Relaxed structures from a DFT study of Fe at the Σ5 (210)[001] symmetric tilt grain boundary in fcc Cu

They can include metastable forms and reference structures, such as a clean host or a free molecule. Learned potentials proposed many of the starting structures, and made any amorphous part.

A slab (Cu179Fe, net moment 3.2 μB), relaxed in r2SCAN with the first 30 atoms held:
180
Lattice="10.727 0 0 3.5757 7.9954 0 0 0 36.25" pbc="T T F"
Cu 2.678 0.809 16.051
Cu 6.254 0.809 16.051
Cu 9.829 0.809 16.051
Cu 4.466 4.806 16.051
Cu 8.042 4.806 16.051
Cu 11.617 4.806 16.051
Cu 4.466 2.399 16.594
Cu 8.042 2.399 16.594
Cu 11.617 2.399 16.594
Cu 6.254 6.396 16.594
Cu 9.829 6.396 16.594
Cu 13.405 6.396 16.594
Cu 2.678 3.949 17.728
Cu 6.254 3.949 17.728
Cu 9.829 3.949 17.728
Cu 4.466 7.947 17.728
Cu 8.042 7.947 17.728
Cu 11.617 7.947 17.728
Cu 4.466 2.401 18.861
Cu 8.042 2.401 18.861
Cu 11.617 2.401 18.861
Cu 6.254 6.399 18.861
Cu 9.829 6.399 18.861
Cu 13.405 6.399 18.861
Cu 2.678 0.811 19.405
Cu 6.254 0.811 19.405
Cu 9.829 0.811 19.405
Cu 4.466 4.809 19.405
Cu 8.042 4.809 19.405
Cu 11.617 4.809 19.405
Cu 0.921 1.588 6.464
Cu 4.46 1.621 6.489
Cu 8.009 1.586 6.466
Cu 2.673 5.613 6.493
Cu 6.254 5.615 6.493
Cu 9.825 5.675 6.475
Fe 9.827 3.211 7.025
Cu 2.665 3.2 7.157
Cu 6.261 3.199 7.157
Cu 4.465 7.19 7.168
Cu 8.025 7.208 7.168
Cu 11.627 7.2 7.173
Cu 2.677 0.786 7.927
Cu 6.244 0.779 7.917
Cu 9.832 0.796 7.899
Cu 4.463 4.776 7.909
Cu 8.046 4.789 7.913
Cu 11.608 4.788 7.913
Cu 4.464 2.421 8.765
Cu 8.042 2.42 8.757
Cu 11.612 2.421 8.757
Cu 6.249 6.416 8.772
Cu 9.825 6.423 8.773
Cu 13.407 6.418 8.771
Cu 9.827 4.009 9.546
Cu 0.887 0.019 9.562
Cu 4.462 0.014 9.569
Cu 8.042 0.018 9.56
Cu 2.676 4.011 9.558
Cu 6.252 4.011 9.557
Cu 6.253 1.604 10.35
Cu 9.828 1.608 10.342
Cu 4.465 5.601 10.349
Cu 11.615 5.604 10.35
Cu 2.677 1.606 10.354
Cu 8.041 5.602 10.35
Cu 4.465 3.203 11.157
Cu 8.042 3.205 11.156
Cu 11.615 3.205 11.156
Cu 6.251 7.202 11.161
Cu 9.83 7.204 11.163
Cu 13.405 7.204 11.158
Cu 2.677 4.807 11.95
Cu 6.253 4.806 11.95
Cu 9.828 4.807 11.95
Cu 0.887 0.811 11.953
Cu 4.465 0.81 11.956
Cu 8.043 0.81 11.951
Cu 2.676 2.416 12.756
Cu 6.254 2.415 12.755
Cu 9.829 2.415 12.753
Cu 4.465 6.412 12.757
Cu 8.041 6.413 12.756
Cu 11.617 6.412 12.757
Cu 2.676 0.016 13.566
Cu 6.254 0.017 13.566
Cu 9.828 0.016 13.566
Cu 4.465 4.013 13.563
Cu 8.041 4.014 13.563
Cu 11.616 4.014 13.564
Cu 0.889 1.601 14.327
Cu 4.465 1.601 14.327
Cu 8.041 1.601 14.326
Cu 2.678 5.598 14.326
Cu 6.253 5.597 14.326
Cu 9.828 5.598 14.327
Cu 2.678 3.24 15.161
Cu 6.254 3.24 15.161
Cu 9.829 3.24 15.16
Cu 4.466 7.237 15.163
Cu 8.041 7.238 15.162
Cu 11.617 7.237 15.162
Cu 2.678 3.24 20.294
Cu 6.254 3.24 20.294
Cu 9.829 3.24 20.294
Cu 4.466 7.238 20.294
Cu 8.041 7.238 20.295
Cu 11.617 7.238 20.294
Cu 0.889 1.601 21.133
Cu 4.465 1.602 21.133
Cu 8.041 1.602 21.133
Cu 2.677 5.599 21.133
Cu 6.253 5.599 21.133
Cu 9.829 5.599 21.133
Cu 2.677 0.018 21.886
Cu 6.252 0.018 21.886
Cu 9.828 0.018 21.886
Cu 4.464 4.016 21.885
Cu 8.04 4.016 21.886
Cu 11.616 4.016 21.886
Cu 2.676 2.417 22.703
Cu 6.252 2.417 22.703
Cu 9.827 2.417 22.703
Cu 4.464 6.415 22.703
Cu 8.039 6.415 22.704
Cu 11.615 6.415 22.703
Cu 0.888 0.81 23.508
Cu 4.463 0.81 23.508
Cu 8.039 0.81 23.508
Cu 2.675 4.808 23.508
Cu 6.251 4.807 23.508
Cu 9.827 4.807 23.508
Cu 4.463 3.21 24.292
Cu 8.039 3.21 24.293
Cu 11.615 3.21 24.293
Cu 6.251 7.208 24.292
Cu 9.827 7.208 24.293
Cu 13.403 7.208 24.292
Cu 2.675 1.607 25.104
Cu 6.251 1.607 25.104
Cu 9.826 1.607 25.104
Cu 4.463 5.604 25.104
Cu 8.039 5.605 25.104
Cu 11.614 5.605 25.104
Cu 0.886 0.004 25.905
Cu 4.462 0.004 25.906
Cu 8.038 0.004 25.906
Cu 2.674 4.002 25.905
Cu 6.25 4.002 25.905
Cu 9.826 4.002 25.906
Cu 4.461 2.416 26.695
Cu 8.037 2.417 26.695
Cu 11.612 2.417 26.695
Cu 6.249 6.414 26.695
Cu 9.825 6.414 26.695
Cu 13.4 6.414 26.695
Cu 2.673 0.821 27.49
Cu 6.249 0.821 27.49
Cu 9.824 0.821 27.49
Cu 4.461 4.819 27.49
Cu 8.036 4.819 27.49
Cu 11.612 4.819 27.49
Cu 2.672 3.186 28.345
Cu 6.248 3.186 28.345
Cu 9.824 3.186 28.345
Cu 4.46 7.184 28.345
Cu 8.036 7.184 28.345
Cu 11.612 7.184 28.345
Cu 0.885 1.605 29.09
Cu 4.46 1.605 29.09
Cu 8.036 1.605 29.09
Cu 2.673 5.603 29.09
Cu 6.248 5.603 29.09
Cu 9.824 5.603 29.09
Cu 2.673 0.024 29.768
Cu 6.248 0.024 29.768
Cu 9.824 0.024 29.768
Cu 4.46 4.021 29.768
Cu 8.036 4.021 29.768
Cu 11.612 4.021 29.768

A slab (Cu179Fe, net moment 3.4 μB), relaxed in r2SCAN with the first 30 atoms held:
180
Lattice="10.727 0 0 3.5757 7.9954 0 0 0 36.25" pbc="T T F"
Cu 2.678 0.809 16.051
Cu 6.254 0.809 16.051
Cu 9.829 0.809 16.051
Cu 4.466 4.806 16.051
Cu 8.042 4.806 16.051
Cu 11.617 4.806 16.051
Cu 4.466 2.399 16.594
Cu 8.042 2.399 16.594
Cu 11.617 2.399 16.594
Cu 6.254 6.396 16.594
Cu 9.829 6.396 16.594
Cu 13.405 6.396 16.594
Cu 2.678 3.949 17.728
Cu 6.254 3.949 17.728
Cu 9.829 3.949 17.728
Cu 4.466 7.947 17.728
Cu 8.042 7.947 17.728
Cu 11.617 7.947 17.728
Cu 4.466 2.401 18.861
Cu 8.042 2.401 18.861
Cu 11.617 2.401 18.861
Cu 6.254 6.399 18.861
Cu 9.829 6.399 18.861
Cu 13.405 6.399 18.861
Cu 2.678 0.811 19.405
Cu 6.254 0.811 19.405
Cu 9.829 0.811 19.405
Cu 4.466 4.809 19.405
Cu 8.042 4.809 19.405
Cu 11.617 4.809 19.405
Cu 0.888 1.617 6.489
Cu 4.463 1.617 6.489
Cu 8.039 1.617 6.49
Cu 2.675 5.615 6.49
Cu 6.251 5.615 6.49
Cu 9.826 5.615 6.49
Cu 2.675 3.199 7.163
Cu 6.25 3.199 7.163
Cu 9.827 3.199 7.163
Cu 4.463 7.197 7.163
Cu 8.039 7.197 7.163
Cu 11.614 7.197 7.163
Cu 2.675 0.783 7.911
Cu 6.251 0.783 7.912
Cu 9.827 0.783 7.911
Cu 4.463 4.781 7.912
Cu 8.039 4.781 7.912
Cu 11.614 4.781 7.912
Cu 4.463 2.417 8.766
Cu 8.039 2.417 8.767
Cu 11.615 2.417 8.766
Cu 6.251 6.415 8.767
Cu 9.827 6.415 8.767
Cu 13.403 6.415 8.767
Cu 0.888 0.013 9.56
Cu 4.464 0.013 9.56
Cu 8.039 0.013 9.56
Cu 2.676 4.011 9.56
Cu 6.251 4.011 9.56
Cu 9.827 4.011 9.56
Cu 2.677 1.602 10.35
Cu 9.828 1.603 10.35
Cu 6.252 1.603 10.35
Cu 4.465 5.6 10.35
Cu 8.04 5.6 10.35
Cu 11.616 5.6 10.35
Cu 4.465 3.202 11.157
Cu 8.041 3.202 11.157
Cu 11.616 3.202 11.157
Cu 6.253 7.2 11.158
Cu 9.829 7.2 11.158
Cu 13.404 7.2 11.158
Cu 0.889 0.808 11.952
Cu 4.465 0.808 11.952
Cu 8.041 0.808 11.952
Cu 2.677 4.806 11.952
Cu 6.253 4.806 11.952
Cu 9.828 4.806 11.952
Cu 2.677 2.414 12.756
Cu 6.253 2.414 12.756
Cu 9.828 2.414 12.756
Cu 4.465 6.412 12.757
Cu 8.04 6.412 12.756
Cu 11.616 6.412 12.757
Cu 2.677 0.015 13.565
Cu 6.253 0.015 13.564
Cu 9.829 0.015 13.565
Cu 4.465 4.013 13.564
Cu 8.041 4.013 13.564
Cu 11.616 4.013 13.564
Cu 0.889 1.6 14.327
Cu 4.465 1.6 14.327
Cu 8.041 1.6 14.327
Cu 2.677 5.598 14.327
Cu 6.253 5.598 14.327
Cu 9.828 5.598 14.327
Cu 2.678 3.24 15.161
Cu 6.254 3.24 15.162
Cu 9.83 3.24 15.161
Cu 4.466 7.237 15.162
Cu 8.042 7.238 15.162
Cu 11.617 7.238 15.162
Cu 2.678 3.241 20.292
Cu 6.254 3.24 20.293
Cu 9.83 3.24 20.294
Cu 4.466 7.238 20.293
Cu 8.041 7.238 20.294
Cu 11.618 7.238 20.294
Cu 0.89 1.601 21.133
Cu 4.465 1.601 21.134
Cu 8.041 1.602 21.133
Cu 2.677 5.599 21.133
Cu 6.253 5.599 21.133
Cu 9.83 5.6 21.133
Cu 2.677 0.017 21.887
Cu 6.252 0.018 21.886
Cu 9.829 0.018 21.886
Cu 4.464 4.015 21.886
Cu 8.04 4.016 21.885
Cu 11.617 4.016 21.886
Cu 2.676 2.417 22.7
Cu 6.251 2.417 22.703
Cu 9.829 2.417 22.702
Cu 4.463 6.415 22.703
Cu 8.039 6.414 22.703
Cu 11.616 6.415 22.704
Cu 0.888 0.809 23.51
Cu 4.463 0.809 23.509
Cu 8.04 0.81 23.507
Cu 2.678 4.806 23.509
Cu 6.25 4.808 23.507
Cu 9.827 4.807 23.506
Cu 4.463 3.209 24.294
Cu 8.039 3.212 24.29
Cu 11.617 3.209 24.292
Cu 6.251 7.208 24.295
Cu 9.827 7.208 24.293
Cu 13.404 7.207 24.294
Cu 2.675 1.607 25.103
Cu 6.251 1.608 25.102
Cu 9.827 1.608 25.101
Cu 4.462 5.605 25.105
Cu 8.039 5.607 25.102
Cu 11.617 5.602 25.102
Cu 0.885 0.005 25.911
Cu 4.463 0.005 25.91
Cu 8.04 0.004 25.902
Cu 2.674 3.997 25.912
Cu 6.251 4.005 25.903
Cu 9.828 4.003 25.9
Cu 4.463 2.416 26.698
Cu 8.039 2.417 26.689
Cu 11.612 2.417 26.697
Cu 6.247 6.42 26.698
Cu 9.832 6.414 26.691
Cu 13.398 6.411 26.695
Cu 2.673 0.821 27.498
Cu 6.255 0.819 27.487
Cu 9.821 0.82 27.488
Cu 4.456 4.815 27.49
Cu 8.041 4.829 27.482
Cu 11.615 4.816 27.493
Cu 6.264 3.195 28.33
Cu 9.811 3.201 28.332
Cu 11.614 7.184 28.346
Cu 2.673 3.173 28.369
Cu 4.459 7.178 28.356
Cu 8.039 7.186 28.353
Cu 0.847 1.621 29.096
Cu 4.498 1.625 29.098
Cu 8.04 1.61 29.09
Cu 2.669 5.595 29.094
Cu 6.252 5.604 29.08
Cu 9.828 5.607 29.091
Cu 6.254 0.027 29.771
Cu 9.821 0.02 29.772
Fe 2.673 0.1 29.827
Cu 4.479 4.027 29.77
Cu 8.034 4.031 29.768
Cu 11.599 4.021 29.773

A slab (Cu180Fe, net moment 3.3 μB), relaxed in r2SCAN with the first 30 atoms held:
181
Lattice="10.727 0 0 3.5757 7.9954 0 0 0 36.25" pbc="T T F"
Cu 2.678 0.809 16.051
Cu 6.254 0.809 16.051
Cu 9.829 0.809 16.051
Cu 4.466 4.806 16.051
Cu 8.042 4.806 16.051
Cu 11.617 4.806 16.051
Cu 4.466 2.399 16.594
Cu 8.042 2.399 16.594
Cu 11.617 2.399 16.594
Cu 6.254 6.396 16.594
Cu 9.829 6.396 16.594
Cu 13.405 6.396 16.594
Cu 2.678 3.949 17.728
Cu 6.254 3.949 17.728
Cu 9.829 3.949 17.728
Cu 4.466 7.947 17.728
Cu 8.042 7.947 17.728
Cu 11.617 7.947 17.728
Cu 4.466 2.401 18.861
Cu 8.042 2.401 18.861
Cu 11.617 2.401 18.861
Cu 6.254 6.399 18.861
Cu 9.829 6.399 18.861
Cu 13.405 6.399 18.861
Cu 2.678 0.811 19.405
Cu 6.254 0.811 19.405
Cu 9.829 0.811 19.405
Cu 4.466 4.809 19.405
Cu 8.042 4.809 19.405
Cu 11.617 4.809 19.405
Cu 0.888 1.623 6.489
Cu 4.464 1.623 6.488
Cu 8.039 1.622 6.488
Cu 2.675 5.62 6.489
Cu 6.252 5.62 6.488
Cu 9.826 5.62 6.489
Cu 2.676 3.204 7.162
Cu 6.251 3.204 7.162
Cu 9.826 3.204 7.163
Cu 4.463 7.202 7.162
Cu 8.039 7.202 7.162
Cu 11.614 7.202 7.163
Cu 2.676 0.788 7.911
Cu 6.251 0.788 7.91
Cu 9.826 0.788 7.911
Cu 4.464 4.786 7.91
Cu 8.039 4.786 7.911
Cu 11.614 4.786 7.912
Cu 4.464 2.422 8.766
Cu 8.039 2.422 8.766
Cu 11.615 2.422 8.766
Cu 6.252 6.42 8.765
Cu 9.827 6.42 8.766
Cu 13.403 6.42 8.766
Cu 0.888 0.018 9.559
Cu 4.464 0.018 9.559
Cu 8.039 0.017 9.56
Cu 2.677 4.015 9.559
Cu 6.252 4.015 9.559
Cu 9.827 4.015 9.559
Cu 2.677 1.607 10.349
Cu 6.252 1.606 10.349
Cu 9.828 1.607 10.349
Cu 4.465 5.604 10.349
Cu 8.04 5.604 10.349
Cu 11.616 5.604 10.35
Cu 4.465 3.206 11.157
Cu 8.041 3.206 11.157
Cu 11.617 3.206 11.157
Cu 6.253 7.204 11.157
Cu 9.829 7.204 11.158
Cu 13.405 7.204 11.157
Cu 0.89 0.811 11.951
Cu 4.465 0.811 11.952
Cu 8.04 0.811 11.952
Cu 2.678 4.809 11.952
Cu 6.253 4.809 11.952
Cu 9.828 4.809 11.952
Cu 2.677 2.417 12.756
Cu 6.253 2.416 12.755
Cu 9.828 2.417 12.756
Cu 4.465 6.415 12.756
Cu 8.04 6.414 12.756
Cu 11.616 6.415 12.756
Cu 2.677 0.017 13.564
Cu 6.253 0.017 13.564
Cu 9.829 0.017 13.564
Cu 4.465 4.015 13.564
Cu 8.041 4.015 13.563
Cu 11.616 4.015 13.563
Cu 0.89 1.602 14.326
Cu 4.465 1.602 14.327
Cu 8.04 1.602 14.327
Cu 2.677 5.599 14.327
Cu 6.253 5.599 14.327
Cu 9.829 5.599 14.327
Cu 2.678 3.241 15.162
Cu 6.254 3.241 15.161
Cu 9.829 3.241 15.161
Cu 4.466 7.239 15.162
Cu 8.041 7.239 15.162
Cu 11.617 7.238 15.162
Cu 2.679 3.241 20.293
Cu 6.254 3.242 20.291
Cu 9.829 3.24 20.293
Cu 4.466 7.24 20.293
Cu 8.042 7.24 20.292
Cu 11.617 7.239 20.293
Cu 0.89 1.601 21.134
Cu 4.466 1.601 21.135
Cu 8.041 1.602 21.135
Cu 2.678 5.6 21.131
Cu 6.254 5.599 21.133
Cu 9.829 5.6 21.131
Cu 2.678 0.018 21.888
Cu 6.253 0.019 21.889
Cu 9.828 0.019 21.886
Cu 4.465 4.017 21.887
Cu 8.041 4.016 21.886
Cu 11.615 4.016 21.884
Cu 2.677 2.417 22.702
Cu 6.252 2.418 22.7
Cu 9.828 2.417 22.703
Cu 4.465 6.417 22.699
Cu 8.041 6.417 22.699
Cu 11.614 6.417 22.701
Cu 0.889 0.809 23.51
Cu 4.464 0.809 23.514
Cu 8.039 0.811 23.512
Cu 2.673 4.81 23.503
Cu 6.254 4.808 23.506
Cu 9.828 4.81 23.505
Cu 4.462 3.21 24.291
Cu 8.041 3.21 24.294
Cu 11.615 3.211 24.289
Cu 6.252 7.206 24.295
Cu 9.827 7.211 24.297
Cu 13.403 7.21 24.29
Cu 2.676 1.606 25.105
Cu 6.25 1.608 25.107
Cu 9.828 1.608 25.105
Cu 4.462 5.607 25.092
Cu 8.042 5.61 25.099
Cu 11.614 5.611 25.1
Cu 0.89 0.003 25.909
Cu 4.461 0.003 25.916
Cu 8.039 0.009 25.912
Cu 2.673 4.004 25.895
Cu 6.249 4.006 25.893
Cu 9.831 4.007 25.899
Cu 4.455 2.414 26.701
Cu 8.045 2.414 26.701
Cu 11.616 2.413 26.69
Cu 6.246 6.408 26.7
Cu 9.827 6.427 26.7
Cu 13.404 6.418 26.687
Cu 2.678 0.819 27.5
Cu 6.248 0.819 27.511
Cu 9.824 0.819 27.498
Cu 4.449 4.827 27.483
Cu 8.045 4.827 27.479
Cu 11.62 4.827 27.479
Cu 2.661 3.2 28.33
Cu 6.249 3.236 28.26
Cu 9.838 3.195 28.326
Cu 4.463 7.182 28.346
Cu 8.033 7.177 28.363
Cu 11.616 7.186 28.356
Cu 0.887 1.61 29.089
Cu 4.418 1.614 29.14
Cu 8.081 1.615 29.142
Cu 2.678 5.604 29.09
Cu 6.244 5.602 29.113
Cu 9.827 5.597 29.074
Cu 2.658 0.015 29.785
Cu 9.841 0.013 29.781
Cu 4.448 4.019 29.789
Cu 8.054 4.025 29.787
Cu 11.61 4.033 29.765
Fe 6.249 0.046 29.867
Cu 6.251 2.498 30.51

A slab (Cu179Fe, net moment 3.4 μB), relaxed in r2SCAN with the first 30 atoms held:
180
Lattice="10.727 0 0 3.5757 7.9954 0 0 0 36.25" pbc="T T F"
Cu 2.678 0.809 16.051
Cu 6.254 0.809 16.051
Cu 9.829 0.809 16.051
Cu 4.466 4.806 16.051
Cu 8.042 4.806 16.051
Cu 11.617 4.806 16.051
Cu 4.466 2.399 16.594
Cu 8.042 2.399 16.594
Cu 11.617 2.399 16.594
Cu 6.254 6.396 16.594
Cu 9.829 6.396 16.594
Cu 13.405 6.396 16.594
Cu 2.678 3.949 17.728
Cu 6.254 3.949 17.728
Cu 9.829 3.949 17.728
Cu 4.466 7.947 17.728
Cu 8.042 7.947 17.728
Cu 11.617 7.947 17.728
Cu 4.466 2.401 18.861
Cu 8.042 2.401 18.861
Cu 11.617 2.401 18.861
Cu 6.254 6.399 18.861
Cu 9.829 6.399 18.861
Cu 13.405 6.399 18.861
Cu 2.678 0.811 19.405
Cu 6.254 0.811 19.405
Cu 9.829 0.811 19.405
Cu 4.466 4.809 19.405
Cu 8.042 4.809 19.405
Cu 11.617 4.809 19.405
Fe 2.676 0.111 5.689
Cu 0.854 1.62 6.47
Cu 4.497 1.627 6.468
Cu 8.038 1.619 6.491
Cu 2.653 5.595 6.478
Cu 6.253 5.645 6.459
Cu 9.848 5.599 6.48
Cu 2.673 3.181 7.126
Cu 4.424 7.184 7.122
Cu 8.078 7.191 7.121
Cu 6.266 3.213 7.167
Cu 9.814 3.202 7.17
Cu 11.615 7.194 7.167
Cu 6.261 0.786 7.923
Cu 9.816 0.783 7.924
Cu 4.463 4.773 7.895
Cu 8.039 4.796 7.912
Cu 11.616 4.766 7.911
Cu 2.676 0.816 7.989
Cu 4.477 2.425 8.771
Cu 8.039 2.419 8.771
Cu 11.602 2.419 8.776
Cu 6.247 6.413 8.772
Cu 9.833 6.411 8.764
Cu 13.4 6.405 8.763
Cu 2.677 3.998 9.544
Cu 0.878 0.007 9.556
Cu 4.473 0.009 9.555
Cu 8.041 0.009 9.567
Cu 6.254 4.016 9.553
Cu 9.825 4.011 9.563
Cu 4.461 5.595 10.343
Cu 8.042 5.602 10.348
Cu 2.678 1.606 10.363
Cu 6.256 1.605 10.356
Cu 9.823 1.603 10.359
Cu 11.618 5.592 10.35
Cu 4.467 3.204 11.162
Cu 8.039 3.205 11.162
Cu 11.616 3.203 11.166
Cu 6.252 7.201 11.16
Cu 9.83 7.198 11.157
Cu 13.403 7.197 11.157
Cu 2.679 4.8 11.948
Cu 6.252 4.807 11.948
Cu 0.888 0.806 11.951
Cu 4.467 0.806 11.952
Cu 8.04 0.806 11.956
Cu 9.828 4.804 11.955
Cu 2.678 2.414 12.761
Cu 6.253 2.415 12.76
Cu 9.827 2.414 12.76
Cu 4.463 6.41 12.752
Cu 8.04 6.411 12.754
Cu 11.617 6.409 12.754
Cu 2.677 0.014 13.568
Cu 6.253 0.013 13.565
Cu 9.829 0.014 13.566
Cu 4.466 4.013 13.567
Cu 8.039 4.013 13.567
Cu 11.617 4.013 13.569
Cu 0.89 1.599 14.326
Cu 4.466 1.599 14.326
Cu 8.04 1.599 14.328
Cu 2.677 5.597 14.323
Cu 6.253 5.598 14.324
Cu 9.829 5.598 14.326
Cu 2.679 3.24 15.164
Cu 6.254 3.24 15.165
Cu 9.829 3.24 15.163
Cu 4.466 7.236 15.162
Cu 8.041 7.236 15.161
Cu 11.618 7.236 15.162
Cu 2.677 3.24 20.295
Cu 6.254 3.239 20.296
Cu 9.83 3.24 20.295
Cu 4.466 7.239 20.293
Cu 8.042 7.239 20.294
Cu 11.617 7.239 20.294
Cu 0.89 1.602 21.134
Cu 4.464 1.602 21.133
Cu 8.042 1.602 21.134
Cu 2.677 5.6 21.131
Cu 6.253 5.599 21.131
Cu 9.829 5.6 21.133
Cu 2.677 0.018 21.887
Cu 6.251 0.019 21.886
Cu 9.828 0.018 21.886
Cu 4.463 4.015 21.884
Cu 8.041 4.015 21.885
Cu 11.616 4.016 21.886
Cu 2.675 2.417 22.706
Cu 6.25 2.415 22.705
Cu 9.829 2.416 22.706
Cu 4.465 6.417 22.7
Cu 8.038 6.414 22.702
Cu 11.615 6.418 22.703
Cu 0.891 0.81 23.509
Cu 4.461 0.809 23.509
Cu 8.039 0.81 23.51
Cu 2.678 4.811 23.505
Cu 6.251 4.806 23.504
Cu 9.826 4.808 23.507
Cu 4.462 3.21 24.292
Cu 8.038 3.209 24.291
Cu 11.617 3.212 24.295
Cu 6.252 7.207 24.296
Cu 9.823 7.209 24.293
Cu 13.407 7.21 24.293
Cu 2.676 1.605 25.111
Cu 6.245 1.606 25.107
Cu 9.832 1.607 25.107
Cu 4.468 5.608 25.1
Cu 8.034 5.604 25.103
Cu 11.614 5.609 25.097
Cu 0.896 0.007 25.91
Cu 4.453 0.007 25.911
Cu 8.038 0.007 25.905
Cu 2.677 4.008 25.9
Cu 6.247 4.001 25.903
Cu 9.826 4.002 25.904
Cu 4.449 2.414 26.697
Cu 8.037 2.416 26.691
Cu 11.625 2.415 26.694
Cu 6.249 6.425 26.707
Cu 9.821 6.415 26.688
Cu 13.405 6.417 26.688
Cu 6.244 0.815 27.488
Cu 9.832 0.82 27.488
Cu 4.457 4.824 27.485
Cu 8.038 4.821 27.486
Cu 11.614 4.822 27.481
Cu 2.671 0.793 27.559
Cu 2.671 3.183 28.337
Cu 6.25 3.176 28.34
Cu 9.824 3.196 28.338
Cu 11.613 7.177 28.328
Cu 4.492 7.199 28.351
Cu 8.005 7.196 28.351
Cu 6.246 5.574 29.043
Cu 0.873 1.614 29.062
Cu 4.466 1.604 29.061
Cu 8.042 1.608 29.081
Cu 2.687 5.609 29.079
Cu 9.814 5.612 29.082
Cu 6.263 0.021 29.75
Cu 9.812 0.018 29.75
Cu 4.457 4.013 29.759
Cu 8.037 4.021 29.763
Cu 11.616 4.033 29.758
